1. ordered Cs$_{1.5}$Rb$_{0.5}$LiP (space group Pm), uniaxial strain ∥ [100]: +1.5%: PET-OMAD-S (machine-learned potential) mean atomic volume 33.1 Å3/atom
2. W$_{2}$Ta$_{3}$N$_{5}$ (space group P$\bar{6}$m2): DFT (PBEsol) formation energy per atom -0.89 eV per atom
3. SnNiSb (space group F$\bar{4}$3m): N12 formation energy per atom -0.23 eV per atom
4. PtRbO$_{6}$I (space group P312), -1.6% (11$\bar{2}$0) biaxial strain: hybrid DFT (HSE06) calculated min. direct gap 3.884 eV